Computed values

When cubic SrTiO3 (Pm-3m) with La on 3.7% of the Sr sites (6.2×10²⁰ cm⁻³) (periodic array of neutral dopants, at the undoped r2SCAN lattice, no spin-orbit coupling) is calculated with TASK on r2SCAN geometries (remark: not checked against measurements; forms that distort the whole host were lower), the free electrons per dopant is 1.

We ran LAK on r2SCAN geometries on InAlP2 (P-4m2) with Se on 1.56% of the P sites (3.4×10²⁰ cm⁻³) (ordered alloy, periodic array of neutral dopants, at the undoped r2SCAN lattice, no spin-orbit coupling) (remark: not checked against measurements) and found that its free electrons per dopant is 1.

When V-substituted ZnO (P63mc, Zn-site dopant fraction 6.25%, dopant concentration 2.6×10²¹ cm⁻³) (neutral dopants in a periodic supercell, undoped r2SCAN lattice parameters, without SOC) is calculated with TASK on r2SCAN geometries (remark: not checked against measurements; one dopant per cell can't show mixed charge states; dopant states pin the Fermi level, so the carrier count is an estimate), the free electrons per dopant is 0.74.

We ran DFT (r2SCAN) on bromine-doped R3m InGaZnO4 with a dopant concentration of 3.1×10²¹ cm⁻³ (6.25% of the oxygen sites) (Ga and Zn in different layers, q = 0 dopant with periodic images, nearest neighbors 1 Ga and 3 Zn, r2SCAN lattice of the undoped host, site point group 3m, no SOC) (remark: not checked against measurements; the structure may be peculiar to so small a cell) and found that its free electrons per dopant is 1.